DFT results

GGA-PBEsol predicts that v(V)⁰ in orthorhombic Hf3VCN3 in Amm2 (32-atom supercell, elemental reference states) (remark: doubtful) has a formation enthalpy of 2.8 eV.